First-principles data

r²SCAN+rVV10 predicts that the etch step (*Ge)SiCl3 → *GeCl + SiCl2(g) (SiCl2 leaving; once the site has reacted with 2 HCl) on Cl-terminated Si<sub>0.5</sub>Ge<sub>0.5</sub>(100)-(2×1) with one Cl per dimer atom (at the Si that starts bonded to Cl at 2.03, Cl at 2.03, Cl at 2.04 and Ge at 2.43 Å, whose 2.03 Å bond breaks, whose 2.43 Å bond breaks, 1.22 nm² cell) (remark: includes the strain of a crowded layer; its k-points omit Γ, so the gap may be too wide; one random arrangement of the alloy) has a highest occupied level of the slab (before the step, relative to vacuum) of -6.27 eV and a lowest unoccupied level of the slab (before the step, relative to vacuum) of -4.67 eV.
r²SCAN+rVV10 gives the etch step (*O)3Si(CH3) + HCl(g) → (*O)3SiCl + CH4(g) (HCl replacing CH3) on a-SiO<sub>2</sub> with 4.1 Si-CH<sub>3</sub> groups/nm² (at the Si that starts bonded to O at 1.62, O at 1.64, O at 1.67 and C at 1.85 Å, whose 1.85 Å bond breaks, 1.45 nm² cell) (remark: one patch of a glass that a learned potential made; one site of one small amorphous model) a highest occupied level of the slab (before the step, relative to vacuum) of -7.25 eV, a lowest unoccupied level of the slab (before the step, relative to vacuum) of -1.11 eV and a change in the cell's outward dipole (at the transition state, from the surface before the step) of -0.50 e Å.
r²SCAN+rVV10 gives the reaction BCl3(g) + H* → BCl2* + HCl(g) (exchange with a surface group; the two bonds swap partners) at a surface Si atom on H-covered Si(111) (1.15 nm² cell) (remark: its k-points omit Γ, so the gap may be too wide) a highest occupied level of the slab (before the step, relative to vacuum) of -5.00 eV, a lowest unoccupied level of the slab (before the step, relative to vacuum) of -3.74 eV and a highest occupied level of the slab (after the step, with any gaseous product gone, relative to vacuum) of -5.11 eV.
r²SCAN+rVV10 gives the (10-10) surface of wurtzite ZnO with 0.7 HBr per nm² adsorbed on the bare surface (1.34 nm² cell) a highest occupied level of the slab (relative to vacuum) of -6.04 eV and a lowest unoccupied level of the slab (relative to vacuum) of -4.75 eV.
r²SCAN+rVV10 gives initially bare Ge(100), with buckled dimers (p(2×2)), after adsorbing 9.4 H per nm² (1.28 nm² cell) (remark: a rebuilt layer, which a real surface needn't reach; this method missed its lab check on level shifts) a highest occupied level of the slab (relative to vacuum) of -4.92 eV and a lowest unoccupied level of the slab (relative to vacuum) of -3.34 eV.
r²SCAN+rVV10 predicts that the etch step (*N)2(*NH)Si(NH2) + HF(g) → (*N)2(*NH)SiF + NH3(g) (HF replacing NH2, with a neighbouring group of the surface as the proton's relay) on amorphous Si3N4 with 4.3 NH2 and 4.3 NH per nm² (at the Si that starts bonded to N at 1.71, N at 1.71, N at 1.81 and N at 1.85 Å, whose 1.71 Å bond breaks, 1.16 nm² cell) (remark: one patch of a glass that a learned potential made; one site of one small amorphous model; the surface is metastable, as it has a lower form) has a highest occupied level of the slab (before the step, relative to vacuum) of -4.52 eV and a lowest unoccupied level of the slab (before the step, relative to vacuum) of -0.78 eV.
r²SCAN+rVV10 gives an amorphous HfO<sub>2</sub> surface with a starting OH density of 6.7 nm⁻², of which 3.3 nm⁻² has been replaced by bromine (1.20 nm² cell) (remark: a rebuilt layer, which a real surface needn't reach; one patch of a glass that a learned potential made) a highest occupied level of the slab (relative to vacuum) of -6.96 eV and a lowest unoccupied level of the slab (relative to vacuum) of -3.02 eV.